Crystal & Symmetry & Theory & Result \\
\hline
tetragonal Hf4Ta4Si9As3SeS3 & P4mm & r²SCAN & theoretical density 8.79 g/cm3; E_compound − E_competing phases 26 meV/atom; cohesive energy (E_coh) 5.82 eV/atom; density of states at the Fermi level 0.19 per eV per atom \\
monoclinic LiMg14Ni4TcO20 & P2/m & r²SCAN+U & net spin moment 0.0 μB per atom \\
hexagonal Pt4Ag3Au5 & P-62m & r²SCAN & average volume per atom 17 A^3/atom \\
triclinic CuIn4SbF20 & P-1 & HSE06+D3 & calculated bandgap energy 3.2 eV \\
InSb2Te4 & R-3m & r²SCAN+rVV10 & average volume per atom 32 A^3/atom \\
triclinic CaMg7Si8As16 & P1 & r²SCAN & bulk modulus K 59 GPa \\
hexagonal RbWO3 & P6_3/mmc & r²SCAN+rVV10 & shear modulus G 58 GPa; E 148 GPa \\
YIr2Si2 & I4/mmm & r²SCAN with the RPA's correction & RPA-corrected average energy of a set of vacancies 2.10 eV \\
orthorhombic CsRuIrGeAs & Imm2 & r²SCAN & bulk modulus K 43 GPa \\
tetragonal Y2Nb2O7 & I4_1md & r²SCAN & net spin moment 0.0 μB per atom \\
tetragonal YPt5Si(0 0 1) slab & P4/mmm & r²SCAN & work function φ 5.2 eV \\
tetragonal Ti2WO(1 0 4) slab & P4/nmm & r²SCAN & work function φ 4.3 eV \\
cubic Th7ZrN8H8 & F-43m & r²SCAN & bulk modulus K 154 GPa \\
SnV2I6 & R3m & HSE & calculated bandgap energy 2.5 eV \\
orthorhombic magnesium indium telluride & Pmn2_1 & r²SCAN+rVV10 & shear modulus G 14 GPa; E 36 GPa \\
Li3Ti3Ta5Co8Si8 & R3m & r²SCAN & shear modulus G 121 GPa; E 301 GPa \\